[rev-vdW-DF2] N2H4 adsorbed on Mo(321) precovered with 9.0 CO per nm², 1.11 nm² cell (remark: the layer rearranges into a lower form than its reference; the layer has a lower arrangement that the search missed; the search may have missed a lower arrangement of the layer): net Bader charge on the adsorbate = 0.23 e, work function change on adsorption = -1.01 eV, highest harmonic wavenumber of the adsorbate = 3363 cm-1
[r²SCAN on HSE06 geometries] monoclinic ZrO2 (P21/c), C on O's site next to Y on Zr's site, charge +2, spin 1/2, on the O site with 3 Zr at a mean 2.09 Å, about C1 symmetry, nucleus: Zr with 6 O at 2.04 to 2.32 Å and 1 C at 2.54 Å, 2.54 Å from the atom with the most spin: net spin on the atom (in its Voronoi cell) = 0.060 electrons
[DFT-r2SCAN] interstitial H at the (101) twin boundary in monoclinic HfO2, most stable site, charge -1, one solute atom per 0.82 nm² (remark: no finite-size charge correction): shortest H-Hf distance from the solute = 2.02 Å, shortest H-O distance from the solute = 2.19 Å, Bader charge of the H solute = -0.55 e, Voronoi volume of the H solute = 9.7 Å³
[HSE06 ΔSCF on r²SCAN+rVV10 geometries] pristine (10-10)-oriented slab of wurtzite-phase ZnO, N atom (in C2H6N; bonded to 2 C, and to 2 Zn of the surface) of the adsorbed product of the step Zr(NMe2)4 → Zr(NMe2)3* + NMe2*, coverage 0.75 per nm² (remark: its lab check passed, but had no case like this; the product may have lower forms): core-level N 1s binding energy (from the vacuum level of the adsorbate-free surface, calibrated to one measured line) = 403.14 eV
[DFT-HSE06] O interstitial near the amorphous HfO2/amorphous Al2O3 interface, 5.1 Å into the amorphous Al2O3 from interface 2, bonded to 2 O at charge +2, bonded to 3 Al at charge -2 (remark: one site in one model; a metastable level; the glass itself may hold the carrier; the defect moves or rebonds away from this site; its depth differs with its charge; this method missed its lab check; includes rebonding): vertical level above valence band of amorphous HfO2 (charge +1 to 0) = 2.76 eV, relaxation energy after the vertical transition (charge +1 to 0) = 2.22 eV, mass-weighted displacement ΔQ between the charge states (+1/0) = 12.8 amu^½ Å
[RPBE ΔSCF on r²SCAN+rVV10 geometries] clean Pd(111), W atom (in F5W; bonded to 5 F, and to 3 Pd of the surface) of the adsorbed product of the step WF6 → WF5* + F*, coverage 0.95 per nm² (remark: not checked against measurements; the product may have lower forms; less sure for a transition metal in a compound): core-level W 4f7/2 binding-energy shift (relative to W bonded to 6 F in gaseous WF6, after adding the adsorbate-free surface's work function) = -5.98 eV
[ωB97X-D3(BJ)] gaseous V(NtBu)H3⁻, doublet, anion of: (tert-butylimido)trihydridovanadium: lowest Hirshfeld spin population on one lone H on the central V = 0.00, highest Hirshfeld spin population on one lone H on the central V = 0.01
[LAK on r²SCAN geometries] amorphous In-Ga oxide (In:Ga = 3:1), O atom (bonded to 2 In and 1 Ga; 3.40 Å from the defect) at an O vacancy (charge 0; the missing O was bonded to 2 In and 1 Ga; nearest metals In at 1.6 Å, Ga at 1.6 Å, In at 2.3 Å, In at 3.2 Å and Ga at 3.5 Å) (remark: such values missed their lab check; a learned potential made the glass): quadrupole coupling C_Q of ¹⁷O = 3.80 MHz
[rev-vdW-DF2] a-InGaZnO4 with 6.9 surface OH sites per nm², band of the bend of OH bonded to Al and Zn (the lower in wavenumber of 2 such; one mode per cell) at the reacting site after the step O-AlCl2* + H2O → O-AlCl(OH)* + HCl (earlier: AlCl3 monomer binds at O-H and loses Cl as HCl), 1.2 nm² cell (remark: not checked against measurements; one small patch, and a learned potential made the glass; the product may have lower forms): infrared intensity (per cell, field normal to the surface) = 1.5 km/mol
[PBE0-D3(BJ) on r²SCAN+rVV10 geometries] amorphous CaMgSi2O6, one H2O molecule, at one cell's lowest site, centred 2.38 Å from the nearest atom of the undisturbed glass, closest contact H to O 1.68 Å (remark: not checked against measurements; a learned potential made the glass; bonds of the glass change; for the intact gas, which may also react with the glass): solution energy (from the free gas, negative if bound) = -1.24 eV
[r²SCAN+rVV10] glassy Zn2SiO4, reaction Si-O + NH3 → Si-NH2 + H-O of one molecule with one Si-O bond, at one 1.61 Å bond picked as typical, with the attacked Si bonded to 4 O, and the leaving O to 1 Si and 2 Zn at angles of 108° and 143° to the bond, in the product (remark: a learned potential made the glass; other bonds change too; the attacked bond doesn't fully break): distance from the attacked Si to the leaving O = 1.86 Å, distance from the attacked Si to the molecule's N = 1.86 Å, distance from the molecule's N to the transferred H = 2.18 Å, distance from the leaving O to the transferred H = 0.98 Å
[DFT-r2SCAN] interstitial O near the interface of orthorhombic Hf0.5Zr0.5O2(100) on amorphous SiO2, 0.8 Å into the amorphous SiO2 from interface 2, bonded to 1 O + 1 Si at charge +2, bonded to 1 Hf + 2 Si at charge -2 (remark: one site in one model; not converged with the cell's size; the same calculation in HSE06 missed its lab check): effective correlation energy U (charge -1) = -0.75 eV
[ωB97M-V//ωB97X-D3(BJ)] the gas-phase dissociation Ru(acac)2(cod)⁺ → Ru(acac)2⁺ + cod, acac: acetylacetonato, cod: 1,5-cyclooctadiene (remark: not checked against measurements): dissociation energy at 0 K = 2.38 eV
[HSE06 on r²SCAN geometries] non-crystalline In-Zn oxide of metal composition In:Zn = 1:2, O atom (bonded to 2 In and 3 Zn; to 1 In and 3 Zn without the defect; 3.62 Å from the defect) at an O vacancy holding two H (charge +2; as one H on metal and a hydroxyl; the missing O was bonded to 2 In and 2 Zn; nearest metals Zn at 1.9 Å, In at 2.4 Å, Zn at 2.7 Å, In at 2.7 Å and Zn at 3.1 Å) (remark: such values missed their lab check; a learned potential made the glass): quadrupole coupling C_Q of ¹⁷O = 3.64 MHz
[r²SCAN+rVV10] GaMe3 adsorbed on bare anatase TiO2(001), coverage 0.78 per nm², intact (remark: partly dissociated, with a bond stretched by over 18%; the real surface's reconstruction is left out; the surface is metastable, as it has a lower form; a bond of the surface opens): net Bader charge on the adsorbate = 0.24 e, vacuum level shift on adsorption = -0.09 eV
[PBEsol on r²SCAN+rVV10 geometries] a free-standing (100) film of 6 cation layers cut from β (C2/m) Ga2O3, indexed on a 12.2 × 3.0 × 5.8 Å cell, 2×1 cell, bare, doped with 1 In for Ga per 35 Å² cell, dopants in the outermost cation layer (remark: the same calculation in r2SCAN+rVV10 missed its lab check): segregation energy from the film's middle (negative if favorable) = -0.378 eV per In